First-principles data

Formula	Symmetry	Case	Method	Average nearest-neighbour interatomic distance [Å]	Mean radius of the first coordination shell around the calcium site [Å]
Ca3PBrI2	Pm, no. 6	in the Cd3PBrI2 lattice	DFT-r2SCAN	2.746	2.807